Sb4Te3 (space group R-3m), Ca substituting for Sb (6-fold site), 1 in 16 by PET-OMat-S (machine-learned potential) → substitution energy -2.88 eV
Mo2V2S7Se (space group P1), Sb incorporated on the S sublattice (Sb_{S}) (site 1 of 7), 1 out of 14 by r2SCAN+D3(BJ) → cell parameter a 3.168 Å, unit cell dimension b 5.507 Å, unit-cell edge length c 12.67 Å, mean dopant-site bond length (CN = 3) 2.809 Å, per-atom volume change ΔV/V0 0.875 %
HfZr3S6Se2 (space group Cm), Bi incorporated on the Se sublattice (BiSe) (site 1 of 2), dopant: Bi, 12.5% by HSE06+D3(BJ) → calculated widest gap in the density of states around EF 0.462 eV, calculated electronic gap between occupied and empty levels 0.000 eV
PtPdNi2Ge4 (space group Pm) by MACE-MPA-0 (machine-learned potential) → formation energy per atom -0.39 eV/atom
A15 Mo3Ir, Au incorporated on the Mo sublattice (AuMo), 1 out of 24 by DFT (r2SCAN) → substitution energy 0.92 eV
NiCu2Al2, (010) film, about 7 Å thick ({001} on the underlying tetragonal axes), with In for the outermost Al by DFT (PBEsol) → calculated band-gap energy 0.00 eV
Sc2ZrAl6 (space group P6/mmm), Hf incorporated on the Zr sublattice (HfZr), 1 out of 6 by optPBE-vdW → DOS near EF (about ±0.4 eV) 0.386 states/eV per atom
V2MoSi (space group Ama2) by DFT (r2SCAN) → DOS near EF (about ±0.2 eV) 0.698 states/eV per atom